DFT results

monoclinic HfO2 in P2_1/c, nitrogen replacing oxygen neighboring magnesium replacing hafnium (N_O–Mg_Hf), charge 0, spin 1/2, on the O site with 3 Hf at a mean 2.08 Å, about C1 symmetry, nucleus: O with 1 N at 1.37 Å, 1 Mg at 2.16 Å and 1 Hf at 2.19 Å, 1.37 Å from the atom with the most spin by HSE06 => isotropic ¹⁷O hyperfine coupling a -18.9 MHz, axial ¹⁷O hyperfine coupling b (A∥ = a + 2b) -32.8 MHz, quadrupole coupling eQVzz/h of ¹⁷O -12.4 MHz, field-gradient asymmetry η 0.77, net spin on the atom (in its Voronoi cell) 0.178 electrons, net s spin on the atom (in its PAW sphere) 0.003 electrons